Simulation summary

Formula  Space group  System  Theory  Volume [Å³ per atom]
Nb$_{5}$RuSiGe  Pmm2, No. 25  1/1 superlattice  DFT (PBEsol)  15.8
ZrSe2  R-3m  -  rev-vdW-DF2  25.6
SnSiO4  I-4m2  -  DFT (r2SCAN)  11.1
Cd₂TeSSe₄  No. 12  1 + 1 superlattice  SevenNet-0 (machine-learned potential)  25.8